Simulation summary

DFT (r2SCAN) gives weberite-type Sm$_3$TaO$_7$ (Cmcm) an elastic constant C$_{11}$ of 251 GPa, an elastic constant C$_{12}$ of 104 GPa, an elastic constant C$_{13}$ of 108 GPa, an elastic constant C$_{22}$ of 291 GPa, an elastic constant C$_{23}$ of 122 GPa and an elastic constant C$_{33}$ of 323 GPa.

DFT (r2SCAN) predicts that Zr2Pd2Cu2InAl (P-4m2) has an intraband plasma frequency of 3.67 eV, a root-mean-square Fermi velocity of 4.79 ×10⁵ m/s, a ρλ of 18.5 ×10⁻¹⁶ Ω m², a lowest Drude plasma frequency of 3.54 eV, a max. plasma freq. of 3.74 eV and a ρλ product along the best axis of 17.8 ×10⁻¹⁶ Ω m².

DFT (r2SCAN) gives Co$_4$InS$_8$ (F$\bar{4}$3m) a mean Bader basin volume V$_{Bader}$ of Co of 9.4 Å^3, a mean Bader basin volume V$_{Bader}$ of In of 18.5 Å^3 and a mean Bader basin volume V$_{Bader}$ of S of 21.6 Å^3.

r2SCAN shifted to the HSE06 gap gives BaSr(SeO4)2 (R-3) an optical absorption edge at 1 μm⁻¹ (direct transitions only) of 6.62 eV, a theoretical absorption onset relative to the band gap of 0.55 eV, an optical absorption edge at 10 μm⁻¹ (direct transitions only) of 7.06 eV, an absorption coefficient at 589 nm from direct transitions of 0.00 per μm and a photovoltaic efficiency limit of a 0.5 μm film from direct optical transitions of 0.0 %.